{"compound": "Ca1 Co4 Mg1", "space_group": "F-43m", "system": "under uniaxial strain of -0.75% in the [001] direction", "method": "PBEsol+DMFT", "maximum PM-phase persistent d-shell moment [μ_B]": 0.690, "highest instantaneous on-site magnetic moment of the d electrons [μ_B]": 1.516, "mass enhancement factor": 2.379}
{"compound": "MgBe4SSe4", "space_group": "R3m", "method": "PET-OMAD-S (machine-learned potential)", "average volume per atom [Å³ per atom]": 17.9}
{"compound": "C14H10N4O4", "space_group": "P-1", "system": "-0.8% uniaxial strain along [100]", "method": "HSE06+D3(BJ)", "calculated Eg [eV]": 4.25}
{"compound": "Be2 S4 Se1 Zn3", "space_group": "I-4m2", "method": "SevenNet-l3i5+D3(BJ) (machine-learned potential)", "polycrystalline shear modulus in the Voigt-Reuss-Hill approximation [GPa]": 36.07, "aggregate Young's modulus Y (VRH) [GPa]": 94.32, "second-order elastic constant C11 [GPa]": 137.1, "second-order elastic constant C12 [GPa]": 35.44, "second-order elastic constant C13 [GPa]": 68.06, "second-order elastic constant C33 [GPa]": 118.4}
{"compound": "C4 Ti2 W1 Zr1", "space_group": "C2/m", "method": "SevenNet-l3i5 (machine-learned potential)", "remark": "without LO-TO splitting", "highest Γ-point phonon frequency [cm⁻¹]": 707}
{"compound": "S12 W1 Y6", "space_group": "R-3", "method": "HSE06", "average electron effective mass [m_0]": 0.83}
{"compound": "O3 Sn1 Zn1", "space_group": "R32", "method": "r2SCAN+rVV10", "average volume per atom [Å³ per atom]": 11.3}
{"compound": "In1 S1 Sb1", "space_group": "C2/m", "method": "LDA (VWN)", "calculated lowest direct bandgap [eV]": 1.084}